Compound; Symmetry; Case; Method; Remark; Result; measured
Ti₃Mo₂Cu₅; P3m1, No. 156; at 10 gigapascals; SCAN; doubtful: the average over energy may be far from the value at the Fermi level itself, and can even change the other way; density of electronic states g(E) within roughly 0.2 eV on either side of the Fermi level 0.870 states/eV per atom; -
Ag3In3SnSb; Pm; +2.4% biaxial strain in the (010) plane; GGA-PBE; doubtful; "density of electronic states g(E) within roughly 0.2 eV on either side of the Fermi level 0.382 states/eV per atom; strain energy E_s 2.936 meV/atom"; -
NbMoSe₄; -; two-dimensional crystal; r2SCAN meta-GGA; -; density of electronic states g(E) within roughly 0.2 eV on either side of the Fermi level 0.569 states/eV per atom; -
CaCu5-type SrCu₅; -; -; LDA (VWN); -; density of electronic states g(E) within roughly 0.2 eV on either side of the Fermi level 0.489 states/eV per atom; -
Nb₂O₃Se; P3m1, No. 156; ε_biax = -3% in the (0001) plane; PBE+D3(BJ); -; "density of electronic states g(E) within roughly 0.2 eV on either side of the Fermi level 1.114 states/eV per atom; strain energy E_s 34.17 meV/atom; direction-averaged in-plane stress σ_ip (positive for tension) -12.40 GPa"; -
TiMoN₂; P3̄m1, No. 164; +3% strain along the [11̄00] axis, no transverse cell relaxation; GGA-PBE; -; "density of electronic states g(E) within roughly 0.2 eV on either side of the Fermi level 0.338 states/eV per atom; mean magnitude of the group velocity on the Fermi surface 3.288 10⁵ m/s; strain energy E_s 13.54 meV/atom; axial stress under uniaxial loading (tensile positive) 14.36 GPa"; -
WN; P63/mmc; -3% biaxial strain in the (0001) plane; DFT-LDA; -; density of electronic states g(E) within roughly 0.2 eV on either side of the Fermi level 0.331 states/eV per atom; -
TiSbSe₂Te₂; Pm, No. 6; -; optB88-vdW; doubtful: it relaxed to a cell whose proportions differ from the given one's by over 8%; density of electronic states g(E) within roughly 0.2 eV on either side of the Fermi level 0.437 states/eV per atom; -
Hf₂WTi₂N₅; Imm2, No. 44; -; DFT-LDA; -; density of electronic states g(E) within roughly 0.2 eV on either side of the Fermi level 0.472 states/eV per atom; -
PdNiGe2; Pmn21; -0.8% biaxial strain in the (010) plane; GGA-PBE; -; "density of electronic states g(E) within roughly 0.2 eV on either side of the Fermi level 0.291 states/eV per atom; strain energy E_s 1.033 meV/atom; direction-averaged in-plane stress σ_ip (positive for tension) -1.020 GPa"; -
titanium nitride; Fm3̄m, No. 225; using the ZrN cell parameters; GGA-PBEsol; -; "density of electronic states g(E) within roughly 0.2 eV on either side of the Fermi level 0.574 states/eV per atom; mean magnitude of the group velocity on the Fermi surface 5.568 10⁵ m/s; Voigt–Reuss–Hill shear modulus 86.98 GPa; isotropic Young's modulus in the Voigt–Reuss–Hill (VRH) scheme 196.5 GPa; elastic constant C11 153.1 GPa; elastic constant C12 56.02 GPa"; unstrained TiN (cubic, Fm-3m): shear modulus = 192 GPa, Young's modulus = 370 GPa
Au₄PbGeP₄; Amm2, No. 38; -; GGA-PBE; -; density of electronic states g(E) within roughly 0.2 eV on either side of the Fermi level 0.327 states/eV per atom; -
SnSi2; Imma; +1.5% shear strain between [100] and [001]; WC; -; density of electronic states g(E) within roughly 0.2 eV on either side of the Fermi level 0.137 states/eV per atom; -
Zr₂SC MAX phase; P6₃/mmc, No. 194; -; DFT-LDA; -; density of electronic states g(E) within roughly 0.2 eV on either side of the Fermi level 0.193 states/eV per atom; -
TiPt; Pm3̄m, No. 221; using the HfPt cell parameters; r²SCAN+rVV10; -; "density of electronic states g(E) within roughly 0.2 eV on either side of the Fermi level 1.454 states/eV per atom; mean magnitude of the group velocity on the Fermi surface 3.654 10⁵ m/s"; -
PtFeNi₆; Fm3̄m, No. 225; ε_biax = +0.75% in the (001) plane; GGA-PBEsol; -; "density of electronic states g(E) within roughly 0.2 eV on either side of the Fermi level 1.153 states/eV per atom; spin polarization P close to the Fermi level -68.40 %; maximum atom-resolved spin moment 2.972 μ_B; strain energy E_s 1.041 meV/atom; direction-averaged in-plane stress σ_ip (positive for tension) 2.032 GPa"; -